Simulation summary

r2SCAN+U+rVV10 gives tetragonal Br5Cs3Fe (I4/mcm) an average electron effective mass of 25.00 m0.
r2SCAN+U gives rhombohedral F6In2NaV (R-3m) an average electron effective mass of 16.00 m0.
r2SCAN meta-GGA gives Y2MgPtO6 (P21/c) an average electron effective mass of 2.80 m0.
r2SCAN meta-GGA gives Li2CuNbS4 (Pmn21) an average electron effective mass of 2.10 m0.
r2SCAN meta-GGA predicts that trigonal Cu3S3Y (P-31m) has an average electron effective mass of 1.00 m0.
r2SCAN meta-GGA gives rhombohedral CrO24P6Ti3 (R3) an average electron effective mass of 30.00 m0.
r2SCAN+rVV10 gives C16H14N8S2 (P21/c) an average electron effective mass of 3.00 m0.
r2SCAN meta-GGA predicts that monoclinic Ac2IrO6 (P21/c) has an average electron effective mass of 3.30 m0.
r2SCAN+rVV10 predicts that monoclinic Se9Ta2 (C2/c) has an average electron effective mass of 0.87 m0.
r2SCAN meta-GGA gives NbSeBr (R3m) an average electron effective mass of 4.60 m0.
r2SCAN+U predicts that gamma-CoV2O6 (P-1) has an average electron effective mass of 3.90 m0.
r2SCAN+rVV10 predicts that monoclinic MgMoO4 (C2/c) has an average electron effective mass of 2.70 m0.
r2SCAN meta-GGA gives trigonal ordered Cs1.5Rb0.5CrO4 (P-3m1) an average electron effective mass of 5.40 m0.
r2SCAN+rVV10 gives monoclinic ordered Cs0.5K0.5FeS2 (C2) an average electron effective mass of 4.80 m0.
r2SCAN+rVV10 predicts that monoclinic Li2PbTe4Th (P2/m) has an average electron effective mass of 0.70 m0.
r2SCAN meta-GGA gives monoclinic BiCm3O3 (C2/m) an average electron effective mass of 0.30 m0.
r2SCAN meta-GGA predicts that RbPaO2S (P4mm) has an average electron effective mass of 9.80 m0.
r2SCAN+rVV10 predicts that tetragonal CdPb4Te5 (I4/mmm) has an average electron effective mass of 0.18 m0.
r2SCAN meta-GGA gives NaBa4Sb3O12 (Im-3m) an average electron effective mass of 0.38 m0.
r2SCAN meta-GGA predicts that orthorhombic AlMgNO (Pca21) has an average electron effective mass of 0.34 m0.
r2SCAN meta-GGA predicts that monoclinic Ba3Cu2Er2O10Pt (C2/m) has an average electron effective mass of 28.00 m0.
r2SCAN+rVV10 gives monoclinic K2Cd(SeCN)4·2H2O (C2/c) an average electron effective mass of 0.92 m0.
r2SCAN meta-GGA gives monoclinic As2CuO6 (C2/c) an average electron effective mass of 4.60 m0.
r2SCAN+rVV10 predicts that monoclinic HfPm2Rb2Se6 (C2/m) has an average electron effective mass of 0.67 m0.